First-principles data

Formula	Case	Method	Remark	Reorganisation energy λ for q = -1, starting at the q = -2 equilibrium geometry [eV]	HR factor, q = -1, starting at the q = -2 geometry	Effective mode energy in charge state -1, one-dimensional -1/-2 configuration coordinate [meV]	Reorganisation energy λ for q = -2, starting at the q = -1 equilibrium geometry [eV]	HR factor, q = -2, starting at the q = -1 geometry	Effective mode energy in charge state -2, one-dimensional -1/-2 configuration coordinate [meV]
baddeleyite-type hafnium(IV) oxide	H_i-Y_Hf, spin state with total moment 1 μB for defect charge -1 and 0 μB for defect charge -2, metastable form of the defect at charge -1	DFT (r2SCAN)	one charge is never the lowest (negative U); the pair isn't bound at some charges; such values missed their lab check	1.49	49	27	1.96	52	34